Computed values

Within HSE06-D3(BJ) on r²SCAN+rVV10 geometries, a bilayer of MoSSe (S-Mo-Se from the bottom) on MoSSe (Se-Mo-S from the bottom) in AbA CbC stacking (sites lettered from the bottom, anions in capitals) (remark: not checked against measurements; sensitive to the layer spacing, which this method didn't relax) is found to have an energy relative to AbA BaB stacking of 6.80 meV per unit cell.
Within optB86b-vdW, a bilayer of WSSe (Se-W-S from the bottom) on WSe2 midway between AbA BaB and AbA CbC stacking (stacking written from the bottom layer up, anion sites capitalized, lattice mismatch fully accommodated by strain) (remark: not checked against measurements; sensitive to the choice of valence shells) is found to have an energy relative to AbA BaB stacking of 26.05 meV per unit cell and an interlayer spacing between the facing atomic planes of 3.364 Å.
a bilayer of H-WSTe (S-W-Te from the bottom) on MoSe2 midway between AbA BaB and AbA CbC stacking (stacking written from the bottom layer up, anion sites capitalized, lattice mismatch fully accommodated by strain) was studied in optB86b-vdW (remark: not checked against measurements; sensitive to the choice of valence shells), where its energy relative to AbA BaB stacking equals 18.95 meV per unit cell and its interlayer spacing between the facing atomic planes equals 3.206 Å.
Within optB86b-vdW, a bilayer of MoSSe (Se-Mo-S from the bottom) on WSe2 midway between AbA BaB and AbA CbC stacking (sites lettered from the bottom, anions in capitals, strained to a common lattice) (remark: not checked against measurements; sensitive to the choice of valence shells) is found to have an energy relative to AbA BaB stacking of 25.74 meV per unit cell and an interlayer spacing between the facing atomic planes of 3.356 Å.
Within r²SCAN+rVV10, a bilayer of WSSe (Se-W-S from the bottom) on MoSSe (S-Mo-Se from the bottom) with its upper layer shifted 7/12 of the cell's long diagonal from AbA AcA stacking (sites lettered from the bottom, anions in capitals, strained to a common lattice, AbA BaB is at 1/3) (remark: not checked against measurements) is found to have an energy relative to AbA BaB stacking of 26.81 meV per unit cell, an interlayer spacing between the facing atomic planes of 3.453 Å and an electrostatic potential step (vacuum above minus below) of 51.5 mV.
Within rev-vdW-DF2, a bilayer of WSSe (Se-W-S from the bottom) on WSSe (S-W-Se from the bottom) midway between AbA BaB and AbA CbC stacking (sites labeled bottom to top, uppercase for anions and lowercase for cations) (remark: not checked against measurements; sensitive to the choice of valence shells) is found to have an energy relative to AbA BaB stacking of 27.62 meV per unit cell and an interlayer spacing between the facing atomic planes of 3.371 Å.
a bilayer of H-WSTe (Te-W-S from the bottom) on WSe2 with its upper layer shifted 5/6 of the cell's long diagonal from AbA AcA stacking (sites lettered from the bottom, anions in capitals, strained to a common lattice, AbA BaB is at 1/3) was studied in r²SCAN+rVV10 (remark: not checked against measurements), where its energy relative to AbA BaB stacking equals 55.56 meV per unit cell, its interlayer spacing between the facing atomic planes equals 3.834 Å and its electrostatic potential step (vacuum above minus below) equals -1393.7 mV.